DFT results

ωB97X-D3(BJ) gives gaseous RuCp(SiH3)(CO)⁺ (doublet, cation of: carbonyl(cyclopentadienyl)(silyl)ruthenium) a silyl Hirshfeld spin population of 0.06 and a spin population (Hirshfeld) of coordinated CO of 0.07.